1. thermal AB-cycle ALD of WSi2 (A = WOF4, B = SiH4) on Si-terminated tetragonal WSi2(112), doses: 10 Pa for 2 s then 100 Pa for 10 s, with 5 s purges: a mean-field microkinetic model on r²SCAN+rVV10//rev-vdW-DF2 (worse than guessing on published processes) (remark: this model missed its lab check; some by-products' volatility is assumed; saturation is unsure, as dense layers rebuild the surface; no growth of WSi2, with solid SiO2 favoured; that may be false, as this functional puts deposition too far uphill) net number of Si atoms deposited per unit area per cycle at 100 °C 0.00 atoms/nm², net number of W atoms deposited per unit area per cycle at 100 °C 0.00 atoms/nm², net number of Si atoms deposited per unit area per cycle at 400 °C 0.00 atoms/nm², net number of W atoms deposited per unit area per cycle at 400 °C 0.00 atoms/nm²
2. thermal ALD of TiSi2 on Si-terminated C54-TiSi2(111) from TiCpCl3, then SiH3Cl, doses: 10 Pa for 2 s then 100 Pa for 10 s, with 5 s purges: a mean-field microkinetic model on optB88-vdW//rev-vdW-DF2 (worse than guessing on published processes) (remark: this model missed its lab check; the model has no sink for the precursor's carbon, so any that stays limits growth; saturation is unsure, as dense layers rebuild the surface; no growth of TiSi2; that may be false, as this functional puts deposition too far uphill) net number of Si atoms deposited per unit area per cycle at 100 °C 0.00 atoms/nm², net number of Ti atoms deposited per unit area per cycle at 100 °C 0.00 atoms/nm²
3. TaSi2 ALD (thermal, substrate: Si-terminated TaSi2(10-12), pulse 1: Ta((CH3)3CN)(N(CH3)2)3, pulse 2: SiH3N(CH3)2), doses: 10 Pa for 2 s then 100 Pa for 10 s, with 5 s purges: a mean-field microkinetic model on optB88-vdW//rev-vdW-DF2 (worse than guessing on published processes) (remark: this model missed its lab check; growth from the precursor alone may be false; the model has no sink for the precursor's carbon, so any that stays limits growth; saturation is unsure, as dense layers rebuild the surface; self-limited growth, with solid SiC favoured; the precursor alone deposits more if its residues can form a compound) net number of Si atoms deposited per unit area per cycle at 400 °C 1.1 atoms/nm², net number of Ta atoms deposited per unit area per cycle at 400 °C 0.57 atoms/nm²
4. thermal ALD of TiSi on Si-terminated TiSi(210) (axes b < c < a) from TiCl4, then SiCl4, then H2, doses: 10 Pa for 2 s then 100 Pa for 10 s then 100 Pa for 10 s, with 5 s purges: a mean-field microkinetic model on optB88-vdW//rev-vdW-DF2 (worse than guessing on published processes) (remark: this model missed its lab check; no growth of TiSi; that may be false, as this functional puts deposition too far uphill) net number of Si atoms deposited per unit area per cycle at 200 °C 0.00 atoms/nm², net number of Ti atoms deposited per unit area per cycle at 200 °C 0.00 atoms/nm², net number of Si atoms deposited per unit area per cycle at 300 °C 0.00 atoms/nm², net number of Ti atoms deposited per unit area per cycle at 300 °C 0.00 atoms/nm²